Task: estimate the r²SCAN result for an O atom (bonded to 2 Ga and 1 Zn at 1.81 to 2.00 Å) in Ga-Zn-O in the amorphous phase (Ga:Zn at. ratio 2:1) (no defects, quench #2) (remark: such values missed their lab check; a learned potential made the glass; the sign means little, as η is near 1).
Answer: ¹⁷O quadrupole coupling constant (C_Q) -3.36 MHz and asymmetry η_Q of the quadrupole coupling tensor 0.96

Task: estimate the ωB97M-V//r2SCAN+rVV10 result for Ta(NMe2)5 adsorbed on bare amorphous InGaZnO4 (coverage 0.86 per nm², intact) (remark: not checked against measurements; partly dissociated, with a bond stretched by over 18%; one small patch, and a learned potential made the glass; at best metastable, as a reacted form is lower in r2SCAN+rVV10; a bond of the surface opens).
Answer: adsorption energy E_ads (negative = exothermic) -3.71 eV

Q: What does r2SCAN+rVV10 give for the etch step Cl2(g) → Cl (on the site's neighbour Si) + Cl (on the site's own Si), with the surface's Si-Si parted (the first reaction of Cl2 near the Si-O back bond of (*O)(*Si)(*SiCl)SiCl; O inserted in one of its back bonds) on Si(100)-(2×1), with one Cl on each dimer atom (1.18 nm² cell) (remark: not checked against measurements)?
A: The binding energy of the reactant to the surface (negative if bound) is -0.21 eV and the energy change on forming the product from the separated reactants is -2.37 eV.

Q: What does harmonic transition-state theory on r2SCAN+rVV10//rev-vdW-DF2 give for CH2CN(CH2)CH2* dissociation to CH2CNCH2* + CH2* on NiSi2(111)-Si (remark: the same calculation in rev-vdW-DF2 missed its lab check on barriers)?
A: The log10 of the forward rate coefficient in s⁻¹ at 200 °C is -3.2, the log10 of the forward rate coefficient in s⁻¹ at 300 °C is -0.3, the log10 of the forward rate coefficient in s⁻¹ at 400 °C is 1.7 and the 300 °C reverse rate constant per site at unit coverages, log10(k/s⁻¹) is 4.0.

Task: estimate the scalar-relativistic LDA result for an isolated pair of neutral Ne and Mg atoms (lowest electronic state found, relative to the separate atoms) (remark: not checked against measurements).
Answer: E_int at R = 0.1 Å 9072.2 eV, E_int at R = 0.125 Å 6369.2 eV, E_int at R = 0.15 Å 4709.7 eV, E_int at R = 0.2 Å 2842.9 eV, E_int at R = 0.25 Å 1833.3 eV and E_int at R = 0.3 Å 1220.2 eV

Task: estimate the r²SCAN result for the N–B complex (N_Ge–B_Ge) in diamond-cubic Ge (Fd-3m, cubic) (at the measured lattice, charge 0, atom: Ge with 1 N at 1.96 Å and 3 Ge at 2.47 to 2.52 Å, 2.0 Å from the defect).
Answer: net Bader charge on Ge in the ground state 0.50 e and Bader charge difference Δq of Ge (defective minus pristine crystal) 0.50 e

Task: estimate the r²SCAN result for a free-standing 0.42 nm diameter [110] nanowire of NbP (I41md) (4 atoms per repeat, as Nb2P2).
Answer: proportion of bulk bonds up to 3.06 Å long missing from the unrelaxed as-cut structure 50 % and fraction of undercoordinated atoms in the ideal bulk-cut structure 100 %

Q: What does HSE06 on r2SCAN geometries give for an O atom (bonded to 2 In and 2 Zn; 2.63 Å from the defect) at an O vacancy (charge +2; the missing O was bonded to 3 In and 1 Zn; nearest metals In at 2.1 Å, In at 2.2 Å, Zn at 2.4 Å, In at 2.8 Å and Zn at 3.5 Å) in a-In–Ga–Zn–O with cation ratio In:Ga:Zn = 1:1:2 (remark: such values missed their lab check; a learned potential made the glass; includes a lasting rearrangement of the glass)?
A: The ¹⁷O quadrupole coupling constant (C_Q) is -3.62 MHz.

Q: What does r²SCAN give for an In atom (bonded to 5 O; to 6 O without the defect; 2.52 Å from the defect) at an O vacancy (charge +2; the missing O was bonded to 3 In; nearest metals In at 2.5 Å, In at 2.7 Å, In at 2.8 Å, In at 2.9 Å and In at 3.6 Å) in amorphous In2O3 (remark: such values missed their lab check, which had only other elements; a learned potential made the glass)?
A: The quadrupole coupling constant C_Q of ¹¹⁵In is 264 MHz and the asymmetry η_Q of the quadrupole coupling tensor is 0.12.

Q: What does PBEsol on rescaled r2SCAN geometries give for a suspended (110)-oriented film, 0.68 nm in thickness, of tetragonal MoSi2 (I4/mmm, tetragonal) (thickness 3 ML, temperature 300 K, current direction [1-1-1]) (remark: not checked against measurements)?
A: The G_ball/W is 5.37 G₀/nm, the Sharvin conductance per unit area is 0.614 ×10¹⁵ S/m², the bulk-normalized ballistic conductance per area is 3.94 and the conductivity relative to bulk at the same constant relaxation time is 2.69.

Task: estimate the r2SCAN+rVV10 result for wurtzite-structure Al0.75Sc0.25N with 16.7% of its cation sites occupied by Y ((0001)-oriented film at -2% biaxial strain, single Al28Sc12Y8N48 special quasirandom structure, monodomain) (remark: not checked against measurements).
Answer: stiffness matrix element C11 271 GPa, stiffness matrix element C12 153 GPa, stiffness matrix element C13 132 GPa, stiffness matrix element C33 227 GPa and stiffness matrix element C44 74 GPa

Task: estimate the GGA-PBEsol result for Mo (Im-3m) (in tension along [210], other stresses relaxed) (remark: the same calculation in r2SCAN missed its lab check).
Answer: ideal tensile strength (ITS, first local maximum in true stress) 26.2 GPa